Simulation summary

γ-manganese dioxide [C2/m]; PBEsol (remark: not the ground state); bulk modulus: 165 GPa; vs experiment: MnO2 (pyrolusite, P42/mnm): bulk modulus = 260 GPa (isothermal)
AgLuO$_2$ [P6$_3$/mmc]; MACE-MPA-0 (machine-learned potential); bulk modulus: 106 GPa
AlIr$_6$Zr [P4/mmm]; MACE-MPA-0 (machine-learned potential); bulk modulus: 279 GPa
AlF$_6$Tl [R-3]; HSE06; bulk modulus: 25 GPa